Computed values

We ran DFT (r2SCAN) on interstitial C in bixbyite In2O3 (space group Ia-3) (charge +4) and found that its distance from C to O (the 2 nearest O) is 1.28 Å, its stretching force constant between C and O (the 2 nearest O) is 37.0 eV/Å², its distance from C to O (the 3rd nearest O) is 1.29 Å, its stretching force constant between C and O (the 3rd nearest O) is 35.1 eV/Å², its distance from C to In (the nearest In) is 2.62 Å and its stretching force constant between C and In (the nearest In) is 6.2 eV/Å².